Computed values

Task: estimate the rev-vdW-DF2 result for the band of the antisymmetric deformation of CH3 bonded to C (2 modes per cell) at the reacting site after the step O-H* + SiMe3(OEt) → O-SiMe2(OEt)* + CH4 on amorphous SiO2 with 4.1 OH per nm² (1.5 nm² cell) (remark: not checked against measurements; one small patch, and a learned potential made the glass; the product may have lower forms).
Answer: infrared intensity per cell for polarization perpendicular to the surface 1.4 km/mol